DFT results

At the r2SCAN+rVV10 level, an unsupported (111) nanosheet comprising 5 cationic layers of orthorhombic Pca21-HfO$_{2}$ (polar axis c, with 2 × (O replaced by 2 F) on each face per 45 Å² cell) (remark: not checked against measurements; includes the effect of the field from its faces' net charge) shows an excess energy per surface area (mean of both faces, relative to the crystal and free HF and H2O at 0 K) of 0.168 J/m².